First-principles data

Formula	System	Method	Remark	Adsorption energy (negative if bound) [eV]
CH4 on the bare NiAl(110) surface	coverage 1.08 per nm², intact	r²SCAN+rVV10	this method missed its lab check	-0.12